Calculated properties

Task: estimate the GGA-PBEsol result for the Fe-Co-Mn compound FeCoMn [Pnma, No. 62].
Answer: formation energy -0.05 eV atom⁻¹

Q: What does PET-OMAD-S (machine-learned potential) give for ZrNb2MoC4 (zirconium niobium molybdenum carbide) [R-3m, No. 166] (remark: without LO-TO splitting)?
A: The maximum zone-center phonon frequency (no LO-TO splitting) is 655 cm-1.

Q: What does r²SCAN give for Zr2Te (zirconium telluride) [Cmcm, No. 63] ((010)-plane biaxial strain: -3%)?
A: The V/N is 21.6 A^3/atom.

Task: estimate the r²SCAN result for Sn3PbTe4 (tin lead telluride) [Pm-3m, No. 221].
Answer: a 6.414 Å, density 6.756 g cm⁻³, average nearest-neighbor distance ⟨d_NN⟩ 3.207 Å, shortest Sn–neighbor distance in the first coordination shell 3.207 Å and maximum distance from Sn to its first-shell neighbors 3.207 Å

Q: What does GGA-PBEsol give for the Ca-In compound CaIn3 [Pm-3m, No. 221] (fixed CaPb3 cell)?
A: The polycrystalline longitudinal sound velocity is 2.616 km/s, the transverse sound velocity v_t of the polycrystalline aggregate is 1.518 km/s and the Debye temperature from elastic constants is 163.6 K.

Task: estimate the OFR2 result for the Ta-Fe compound TaFe7 [Fm-3m, No. 225] (fixed TaPd7 cell).
Answer: magnetization M 2.09 Bohr magnetons per atom

Q: What does SevenNet-0 (machine-learned potential) give for the Y-Co-Sn compound Y4Co2Sn5 [C2/m, No. 12] ((010)-plane biaxial strain: -0.5%)?
A: The total energy per atom referenced to zero strain is 0.305 meV/atom and the ⟨σ_∥⟩ (tension positive) is -0.399 GPa.

Task: estimate the HSE result for Cu2TiSe2Te [Imm2, No. 44] ((001)-plane biaxial strain: -3%).
Answer: theoretical bandgap 1.13 eV

Q: What does SevenNet-0 (machine-learned potential) give for MgSc2SiO6 [R-3, No. 148]?
A: The single-crystal elastic constant C44 is 76.17 GPa, the Poisson's ratio (Voigt–Reuss–Hill average) is 0.274, the polycrystalline longitudinal sound velocity is 8.507 km/s, the transverse sound velocity v_t of the polycrystalline aggregate is 4.746 km/s and the Debye temperature from elastic constants is 724.8 K.

Task: estimate the GFN1-xTB (tight binding) result for WZr2S2Se4 [P3m1, No. 156] (remark: doubtful: it relaxed to a cell whose proportions differ from the given one's by over 8%).
Answer: theoretical bandgap 0.00 eV

Q: What does HSE06+D3(BJ) give for NbW3Se6Te2 [P-6m2]?
A: The theoretical bandgap is 0.00 eV.

Q: What does HSE12s give for the Cs-Rb-Zn-Sn compound CsRb3Zn2Sn2 [Pm, No. 6]?
A: The theoretical bandgap is 0.79 eV.

Task: estimate the SevenNet-0 (machine-learned potential) result for PbSnBeSe3 (lead tin beryllium selenide) [P21/m, No. 11].
Answer: formation energy -0.54 eV atom⁻¹

Q: What does HSE give for C10H14O4Pt [P-1, No. 2] ((001)-plane biaxial strain: +1%) (remark: doubtful)?
A: The harmonic mean of the directional hole effective masses is 2.190 m0.

Task: estimate the r2SCAN-L result for SrB2O4 [Cccm, No. 66] (remark: doubtful: it includes the strain energy of another functional's geometry).
Answer: formation energy -2.70 eV atom⁻¹

Task: estimate the PET-OMat-S (machine-learned potential) result for Cu2S3 (copper sulfide) [R-3m, No. 166] (remark: doubtful: it includes the strain energy of another functional's geometry).
Answer: formation energy 0.06 eV atom⁻¹

Q: What does MACE-MPA-0 (machine-learned potential) give for Ti2Ni3Si4 [P-3m1]?
A: The formation energy is -0.38 eV atom⁻¹.

Q: What does HSEsol give for 1T-TaS2?
A: The average DOS within approximately ±0.4 eV of the Fermi level is 0.401 states/eV per atom.

Task: estimate the r²SCAN result for MnNiTe2O8 [P-3m1, No. 164].
Answer: maximum atom-resolved spin moment 2.672 Bohr magnetons

Task: estimate the r²SCAN result for CrWN2 (chromium tungsten nitride) [Cm, No. 8] ((001)-plane biaxial strain: -1.5%).
Answer: magnetization M 0.00 Bohr magnetons per atom

Task: estimate the GGA-PBEsol result for CoPd3 [R-3m] (at 10 GPa).
Answer: ΔV/V_0 -4.234 %

Q: What does PET-OMat-S (machine-learned potential) give for T′-La2CuO4 [I4/mmm] (+5.4% shear strain between [001] and [110])?
A: The total energy per atom referenced to zero strain is 5.069 meV/atom and the σ_shear is 2.061 GPa.

Q: What does GGA-PBEsol give for the Nb-V-Pt compound Nb2VPt [P42/mmc, No. 131] (antiferromagnetic order between adjacent (001) planes)?
A: The V/N is 15.9 A^3/atom.

Task: estimate the GGA-PBEsol result for the Ti-Cu-Co compound Ti5Cu3Co2 [P3m1, No. 156].
Answer: formation energy 0.11 eV atom⁻¹

Q: What does GGA-PBEsol give for a sheet of YI3?
A: The average nearest-neighbor distance ⟨d_NN⟩ is 3.077 Å, the vertical distance between the top and bottom atoms is 4.689 Å, the a is 4.117 Å, the b-axis lattice constant is 9.723 Å and the ⟨d_NN⟩ (Y site, 8-fold coordination) is 3.157 Å.

Q: What does r²SCAN give for Mg2LuTaO6 (magnesium lutetium tantalum oxide) [R3, No. 146]?
A: The formation energy is -3.31 eV atom⁻¹.

Q: What does r2SCAN+D3(BJ) give for C12H8Br2AuN4 [P-1] (at 5 GPa)?
A: The a is 6.401 Å, the b-axis lattice constant is 6.929 Å, the lattice constant c is 7.581 Å, the density is 3.381 g cm⁻³, the average nearest-neighbor distance ⟨d_NN⟩ is 1.279 Å and the shortest H–neighbor distance in the first coordination shell is 1.077 Å.

Task: estimate the GFN1-xTB (tight binding) result for SnSi7 (tin silicide) [R-3m, No. 166].
Answer: average DOS within approximately ±0.4 eV of the Fermi level 0.286 states/eV per atom

Task: estimate the PET-OMat-S (machine-learned potential) result for the Co-Ni compound CoNi2 [C2/m, No. 12] (under uniaxial strain of -2% in the [010] direction).
Answer: V/N 10.7 A^3/atom

Q: What does SevenNet-0 (machine-learned potential) give for BeCu2PbTe4 [P1]?
A: The transverse sound velocity v_t of the polycrystalline aggregate is 1.181 km/s and the Debye temperature from elastic constants is 129.8 K.

Task: estimate the SOGGA11 result for InGa2AlSb4 (indium gallium aluminum antimonide) [P-42m, No. 111] (remark: doubtful: the gap is so narrow that the bands may be inverted).
Answer: m_e* 0.05 m0

Q: What does r²SCAN give for the Co-Ag-Al compound CoAg6Al [P4/mmm, No. 123] (fixed CoPt6Al cell)?
A: The maximum atom-resolved spin moment is 1.957 Bohr magnetons.